Si2O3ClF in P3 by vdW-DF-cx -> theoretical isolated monolayer bandgap 6.11 eV